Computed values

Task: estimate the rev-vdW-DF2 result for Ru(C2H5)(CO)2 adsorbed on Ru(10-15).
Answer: shortest bond from adsorbate Ru to surface Ru 2.58 Å, shortest bond from adsorbate C to surface Ru 2.03 Å, shortest bond from adsorbate O to surface Ru 2.38 Å, longest Ru-C bond length within the adsorbate 2.42 Å, Ru-H bond length within the adsorbate 1.95 Å and C-H bond length within the adsorbate 1.16 Å